Simulation summary

crystal, space group, method, result
As3 Hf2 Sc1, C2/m, r2SCAN, average Bader charge of Sc 1.60 e; average Bader charge of Hf 1.67 e; average Bader charge of As -1.65 e
C₂₂H₂₂N₄, P1̄, r2SCAN+rVV10, average Bader charge of C 0.17 e; average Bader charge of H 0.06 e; average Bader charge of N -1.25 e
C₂₀H₁₀O₄, P1̄, r2SCAN+rVV10, average Bader charge of C 0.18 e; average Bader charge of H 0.09 e; average Bader charge of O -1.11 e
Se2 Ta2 Te1, C2/m, r2SCAN+rVV10, average Bader charge of Ta 1.12 e; average Bader charge of Te -0.58 e; average Bader charge of Se -0.83 e